{"formula": "hexagonal AgY6Ge2", "sg": "P-62m", "xc": "r²SCAN", "magnetic moment [Bohr magnetons per atom]": 0.41}
{"formula": "orthorhombic Pt3Ni3Mn2", "sg": "Pmmm", "xc": "r²SCAN", "theoretical bandgap energy [eV]": 0.00}
{"formula": "monoclinic HoNd2Tl3S6", "sg": "C2/m", "xc": "r2SCAN+rVV10", "electron DOS effective mass [m_0]": 3.7, "effective DOS N_c (T = 300 K) [cm^-3]": 1.8e+20, "energy difference between the first and second conduction bands [eV]": 0.15, "hole mass [m_0]": 0.36, "hole DOS effective mass [m_0]": 0.38, "N_V (300 K) [cm^-3]": 5.9e+18}
{"formula": "tetragonal Al5IrY", "sg": "P4/mmm", "xc": "r²SCAN", "C_abs/V of a small sphere in water (400–700 nm) [μm²/μm³]": 17, "C_abs/V of a small sphere in water (700–1350 nm) [μm²/μm³]": 5.9}